Simulation summary

r2SCAN molecular dynamics run on clean Pt(111) surface, one impact of a neutral 6.8 eV Xe atom, incidence angle 30° from the surface normal, impact parameters 1.38 and 1.69 Å to two top-layer Pt atoms, slab at 0 K, depth measured from the topmost host atom, positive inward (remark: one trajectory, not a mean) finished: slab kinetic energy at 118.7 fs = 1.52 eV, slab kinetic energy at 154.7 fs = 2.04 eV, slab kinetic energy at 190.7 fs = 1.80 eV, slab kinetic energy at 226.7 fs = 1.19 eV, slab kinetic energy at 298.7 fs = 1.40 eV, slab kinetic energy at 334.7 fs = 1.94 eV